According to r2SCAN meta-GGA, the Co_Si substitution at the CSL Σ5 (310)[001] symmetric tilt boundary in CaF2-structured CoSi2 (one antisite atom per 0.89 nm²) (remark: not checked against measurements; the antisite atom relaxes over 1 Å off that site) has a solute segregation energy to the energetically preferred site from a substitutional site in bulk CoSi2 (negative if bound) of -1.16 eV.